DFT results

Task: estimate the r2SCAN meta-GGA result for an H atom (neighbours Ga at 1.54 Å (which has 3 O), Ga at 1.93 Å (4 O); nearest O at 2.38 and 2.50 Å) at an O vacancy holding one H (charge 0; as H on metal; the missing O was bonded to 3 Ga; nearest metals Ga at 1.4 Å, Ga at 1.8 Å, Ga at 2.6 Å, Ga at 3.4 Å and Ga at 3.5 Å) in Ga₂O₃ with an amorphous structure (remark: a learned potential made the glass; this form is never the stable one in HSE06).
Answer: Ns↑ − Ns↓ in the atom's PAW sphere 0.001 electrons

Q: What does r2SCAN meta-GGA give for Cr on Mo's site next to a vacancy of Mo in Mo [Im-3m] (in the lowest form on its migration path) (remark: a rival form or path lies close; the same calculation in PBEsol missed its lab check)?
A: The defect relaxation volume is -9.6 Å^3.

Q: What does HSE06 on r2SCAN geometries give for an In atom (bonded to 5 O; 3.11 Å from the defect) at interstitial H (charge -1; as a hydroxyl; nearest metals In at 2.6 Å, In at 2.7 Å, In at 2.7 Å, Zn at 2.8 Å and Ga at 2.9 Å) in amorphous multicomponent oxide with In, Ga and Zn cations in a mole ratio of 5:1:6 (remark: such values missed their lab check, which had only other elements; a learned potential made the glass; metals trap two of the electrons, and in HSE06 such forms are almost never as stable as charge +1; includes a lasting rearrangement of the glass)?
A: The C_Q(¹¹⁵In) is -127 MHz.

Q: What does r2SCAN+rVV10 give for the CH₃F/cubic TaN(100) adsorption system (bare surface, distorted) (associative (non-dissociative) adsorption at 0.65 nm⁻²) (remark: the thin slab distorts; the surface is metastable, as it has a lower form; at best metastable, as a reacted form is lower in r2SCAN+rVV10)?
A: The deformation energy of the substrate is 0.03 eV, the deformation energy of the adsorbate is 0.03 eV, the adsorbate-surface interaction energy relative to the deformed fragments is -0.71 eV, the dispersion component of the adsorption energy from the nonlocal correlation functional is -0.20 eV, the ΔZPE_ads is 0.04 eV and the highest harmonic wavenumber of the adsorbate is 3172 cm-1.

Task: estimate the PBE0-D3(BJ)//ωB97X-D3(BJ) result for gaseous MoI2 (name: molybdenum diiodide) (remark: not checked against measurements).
Answer: ionisation energy (vertical) 8.13 eV, AIE 8.12 eV and adiabatic EA 2.86 eV

Q: What does r2SCAN+rVV10 give for aniline adsorbed on β-Si3N4(0001) with 6.0 Cl and 6.0 NH per nm² (1.50 nm² cell)?
A: The shortest nitrogen–chlorine distance, from the molecule to the surface is 3.28 Å and the net Bader charge on the adsorbed molecule is 0.02 e.

Q: What does r2SCAN+rVV10 give for lanthanum- and gallium-doped Pca2_1 ZrO₂ with the two dopants on 3.12% and 3.12% of the cation sites respectively and 1.56% of the O sites vacant for charge compensation (zero stress, single Zr₃₀LaGaO₆₃ SQS cell, homogeneous polarization switching with polar and spacer layers interchanged) (remark: this method missed its lab check; real films switch at far lower fields)?
A: The intrinsic switching field from the maximum slope of the energy path, forward is 9.6 MV/cm and the intrinsic coercive field from the maximum slope of the switching path, backward is 6.2 MV/cm.

Q: What does HSE06 hybrid DFT give for a Mnᵢ center in silicon (total spin moment of 5 μB in the +2 charge state and 4 μB in the +1 charge state)?
A: The double donor level (2+/+) above Ev is 0.39 eV and the double donor level (2+/+) below Ec is 0.75 eV.
As measured, Si (Fd-3m) has a defect level above the valence band of 0.25 eV (for Mn, double donor, +/++, interstitial) and a defect level above the valence band of 0.25 eV (for Mn, double donor +/++, interstitial).

Q: What does rev-vdW-DF2 give for a 5-atom Cu cluster on monolayer 1T-PtSe2 (lowest form found, unreacted with the surface) (remark: the same calculation in r2SCAN+rVV10 missed its lab check; the flat form isn't level)?
A: The −E_form per atom of the adsorbed cluster, relative to isolated adatoms (positive = stable) is 0.52 eV, the reaction energy for cluster(N) → cluster(N−1) + isolated adatom, all adsorbed is 0.90 eV, the per-atom energy with the bulk metal as zero is 1.26 eV and the cluster binding energy per atom with respect to atoms in vacuum (> 0 if bound) is 2.34 eV.

Q: What does ωB97M-V without VV10//ωB97X-D3(BJ) give for gaseous TaCl4(SMe) (name: tetrachloro(methanethiolato)tantalum) (remark: not checked against measurements)?
A: The static electronic polarizability (αxx + αyy + αzz)/3 is 20.4 Å^3.

Q: What does rev-vdW-DF2 give for the reaction CH3NH2* → CH3* + NH2* on Si-terminated PtSi(011) (axes b < a < c)?
A: The C-N separation at the saddle point for the dissociating bond is 2.29 Å, the magnitude of the imaginary frequency at the transition state in the rigid-slab approximation is 440 cm-1, the net atomic Bader charges summed over the adsorbate in the transition state is -0.40 e and the zero-point energy correction to the forward activation energy is -0.17 eV.

Task: estimate the r2SCAN+rVV10 result for H2 adsorbed on amorphous TiO2 with 4.1 OH per nm², carrying the product of O-H* + MoO2Cl2 → O-MoO2Cl* + HCl (1.46 nm² cell) (remark: one patch of a glass that a learned potential made; the precursor's own reaction is doubtful).
Answer: shortest hydrogen–oxygen distance, from the molecule to the surface 2.76 Å and net Bader charge on the adsorbed molecule 0.00 e

Q: What does r2SCAN + T-matrix and Boltzmann transport give for Al on Hf's site in monoclinic HfO2 [P21/c] (charge -1, no free-carrier scattering, averaged over directions) (remark: this method missed its lab check on dopants that give free carriers; the defect's scattering is probably a little low; the host's anharmonic force constants fit less well than usual)?
A: The κL at 300 K with 1 × 10¹⁷ defects/cm³ is 13.0 W/m·K, the phononic thermal conductivity at 300 K with 1 × 10¹⁸ defects per cubic centimeter is 13.0 W/m·K, the lattice thermal conductivity at 300 K for a defect concentration of 1 × 10¹⁹ cm⁻³ is 12.8 W/m·K, the κph (T = 300 K, N_def = 1 × 10²⁰ cm⁻³) is 11.1 W/m·K and the lattice thermal conductivity at 300 K for a defect concentration of 1 × 10²¹ cm⁻³ is 6.43 W/m·K.

Q: What does r2SCAN ΔSCF on r2SCAN+rVV10 geometries give for a surface Al atom (bonded to 3 N, and to Cl of the adsorbate; level with the adsorbate-free surface's top heavy atom; one of 2 alike) beside intact adsorbed AlCl3 on bare AlN(10-10) (coverage 1.08 per nm²) (remark: its lab check passed, but had no case like this; at best metastable, as a reacted form is lower)?
A: The Al 2p3/2 chemical shift referenced to the substrate's own Al 2p3/2 line is 0.50 eV, the initial-state contribution to the substrate-referenced aluminum 2p3/2 binding-energy shift is 0.37 eV and the final-state contribution to the Al 2p3/2 core-level shift relative to the substrate peak is 0.13 eV.

Q: What does PBE0-D3(BJ) on a saddle from the learned potential OrbMol-v2 give for the gas-phase insertion MoO2I2 + SiF2 → MoO2(SiF2I)I (remark: not checked against measurements; DFT didn't confirm this saddle)?
A: The relative electronic energy of the singlet TS for step 1 of 2 (separated reactants taken as zero) is -23.2 kJ mol⁻¹ and the relative electronic energy of the singlet TS for step 2 of 2 (separated reactants taken as zero) is -79.6 kJ mol⁻¹.

Q: What does r2SCAN meta-GGA give for nitrogen incorporated in place of oxygen in an amorphous In-Zn-O network (In-to-Zn ratio of 1 to 1) (O site originally coordinated by Zn (1.97 Å) and three In (2.17, 2.17 and 2.22 Å)) (remark: a learned potential made the glass; not checked against measurements, and a related check on crystals missed; the RPA puts such levels lower in energy; one site in one model; in a larger cell the conduction band may take its electrons)?
A: The transition level (+/-) below Ec is 0.41 eV.

Task: estimate the r2SCAN ΔSCF on r2SCAN+rVV10 geometries result for an Al atom (in C4H10AlO; bonded to O and C, and to 3 O of the surface) of reacted AlMe2(OiPr) (split into C4H10AlO (on Al and O) and CH3 (on Al)) on clean α-Al₂O₃(0001) surface (at a coverage of 0.73/nm²) (remark: its lab check passed, but had no case like this; its calibration, in a metal, may not carry over; other products may be lower).
Answer: Al 2p3/2 XPS peak position on a binding-energy scale zeroed at the adsorbate-free surface's vacuum level and calibrated with one measured line 80.01 eV

Task: estimate the RPBE + Boltzmann transport result for Al₃Ni₅ [Cmmm] (in the setting with a < b) (remark: the same calculation in r2SCAN missed its lab check).
Answer: electron-phonon resistivity at 673 K along [100] 32.2 μΩ-cm, phonon-limited electrical resistivity along b at 673 K 49.0 μΩ-cm, electrical resistivity due to phonon scattering at 673 K, current along c 31.1 μΩ-cm and ρph,avg at 673 K (average over directions) 35.9 μΩ-cm

Q: What does RPBE//rev-vdW-DF2 give for I atom transfer from adsorbed Al(C₂H₅)I₂ to the Al-terminated Al₃Ta(110) surface, leaving Al(C₂H₅)I*?
A: The Ea from the adsorbed reactant is 0.21 eV and the ETS − E(gas-phase reactant) is -0.91 eV.

Task: estimate the ωB97M-V//ωB97X-D3(BJ) result for the gas-phase dissociation SiH3(StBu) → SiH2(StBu) + H (remark: not checked against measurements).
Answer: bond dissociation energy D_0 3.81 eV

Q: What does HSE06 on r2SCAN geometries give for an O atom (bonded to 1 In, 1 Ga and 2 Zn; 2.88 Å from the defect) at an O vacancy holding two H (charge +2; as one H on metal and a hydroxyl; the missing O was bonded to 2 In, 1 Ga and 1 Zn; nearest metals Ga at 1.9 Å, Zn at 2.1 Å, In at 2.3 Å, In at 2.5 Å and Zn at 3.3 Å) in amorphous InGaZnO₄ quenched at 3 K/ps (remark: such values missed their lab check; a learned potential made the glass)?
A: The nuclear quadrupole coupling constant C_Q of ¹⁷O is 1.97 MHz.

Task: estimate the rev-vdW-DF2 with spin-orbit coupling result for WS₂ (6 layers, stacked AbA BcB CaC AbA BcB CaC) (anion positions in capital letters, lowest atomic plane first) (remark: not checked against measurements).
Answer: CBM weight on layer 5 from the bottom 2 % and CBM weight on layer 6 from the bottom 0.00 %

Q: What does scalar-relativistic ωB97M-V give for the Nb + Tl system (two neutral atoms in free space) (collision: head-on, energy: CM frame, electronic state: lowest found) (remark: not checked against measurements; lacks spin-orbit coupling, which matters here)?
A: The turning-point distance for a collision energy of 1 eV is 2.199 Å, the turning-point distance for a collision energy of 3 eV is 2.067 Å, the turning-point distance for a collision energy of 10 eV is 1.825 Å, the turning-point distance for a collision energy of 30 eV is 1.554 Å and the turning-point distance for a collision energy of 100 eV is 1.246 Å.

Q: What does CCSD(T)//ωB97X-D3(BJ) give for the gas-phase reaction e + Pd(OAc) → Pd⁺ + OAc + 2e (remark: not checked against measurements)?
A: The Eth (thermochemical, 0 K) is 11.25 eV.

Q: What does optB88-vdW//r2SCAN+rVV10 give for the reaction MoO2Cl2 → MoO2Cl* + Cl* at a full inhibitor layer of acetylacetone (enol) (bound by Hacac → C5H7O2* + H*; 2.6 per nm²) on bare C54-TiSi2(001) (1.57 nm² cell) (remark: not checked against measurements; from a constrained structure, not a true saddle; the inhibitors move aside, over an unknown barrier; the slab has a lower form; the top may be a constrained point on the way into the layer)?
A: The transition-state level, with the zero of energy at the separated reactants is -0.87 eV.

Task: estimate the r2SCAN+rVV10 result for F adatom (on S face) on free-standing Janus 2H-MoSSe monolayer.
Answer: q at EF = E_VBM + Eg/2 0.00 e

Q: What does ωB97M-V//ωB97X-D3(BJ) give for the gas-phase dissociative ionization e⁻ + SnMe(OH)3 → Sn(OH)3⁺ + CH3 + 2 e⁻ (remark: not checked against measurements)?
A: The Eth (thermochemical, 0 K) is 11.01 eV.

Q: What does DFT (PBEsol) give for Ga,Ta-codoped polar orthorhombic ZrO₂ (Pca2₁) with 12.5% Ga and 12.5% Ta on the cation sites (mechanically free, single Zr₂₄Ga₄Ta₄O₆₄ SQS, monodomain, long axis as 1, polarization as 3, sign of P taken from the fluorite reference) (remark: not checked against measurements; linear only in small strains)?
A: The piezoelectric charge constant d31 is -12.7 pm/V, the piezoelectric charge constant d32 is -5.0 pm/V, the piezoelectric charge constant d15 is -9.0 pm/V and the piezoelectric charge constant d24 is 14.5 pm/V.

Q: What does optB88-vdW//rev-vdW-DF2 give for scission of SiHI* into SiI* and H* on Si-terminated MnP-type RhSi(011) (cell axes ordered b < a < c) (remark: the same calculation in rev-vdW-DF2 missed its lab check)?
A: The Ea from the adsorbed reactant is 0.30 eV.

Task: estimate the r2SCAN meta-GGA result for a Cᵢ center in 4H-silicon carbide (spin magnetic moments of 2 and 1 μB in charge states 0 and -1, respectively, metastable in charge state -1) (remark: the spin is unsure; such values missed their lab check).
Answer: Franck–Condon energy EFC in final charge state 0, from the ground-state geometry of initial charge state -1 0.32 eV, Huang-Rhys parameter for charge state 0, from the relaxed geometry of charge state -1 3.9, effective phonon energy at charge 0, 0/-1 configuration coordinate 73 meV, Franck–Condon energy EFC in final charge state -1, from the ground-state geometry of initial charge state 0 0.29 eV, Huang-Rhys parameter for charge state -1, from the relaxed geometry of charge state 0 3.5 and effective phonon energy at charge -1, 0/-1 configuration coordinate 71 meV

Q: What does r2SCAN ΔSCF on r2SCAN+rVV10 geometries give for a Si atom (bonded to H and 3 Cl, and to Ir of the surface) of intact adsorbed SiHCl3 on clean Ir(111) (at a coverage of 0.98/nm²) (remark: not checked against measurements; partly dissociated, with a bond stretched by over 18%; at best metastable, as a reacted form is lower)?
A: The Si 2p3/2 core-electron binding energy shift (ΔCEBE) relative to Si attached to H and 3 Cl in an isolated SiHCl₃ molecule, after adding the adsorbate-free slab's work function is -3.05 eV, the initial-state part of the Si 2p3/2 shift (relative to Si bonded to H and 3 Cl in gaseous SiHCl3, after adding the adsorbate-free surface's work function) is -0.12 eV and the final-state (screening) part of the Si 2p3/2 shift (relative to Si bonded to H and 3 Cl in gaseous SiHCl3, after adding the adsorbate-free surface's work function) is -2.93 eV.

Q: What does rev-vdW-DF2 give for a (201)-oriented nickel monosilicide surface [Pnma] (outer planes as cut: Si/Ni/Ni/Si at depths of 0.0/0.1/0.9/1.0 Å, axes: 5.2 × 3.4 × 5.6 Å) (remark: not checked against measurements)?
A: The workfunction is 5.1 eV.
Measurements on NiSi (Pnma) find a work function of 4.82 eV.